DFT results

Crystal  Symmetry  Theory  Remark  Result
GaTi6N  R-3, no. 148  DFT (PBEsol)  -  bulk modulus 138 GPa
AlAuFeTa  F-43m, no. 216  revTPSS  not the ground state  density of states within about 0.2 eV of the Fermi level 0.521 states/eV per atom; mean Fermi velocity 4.442 10⁵ m/s; spin polarisation near the Fermi level -39.09 %; largest spin moment on one atom 1.777 μB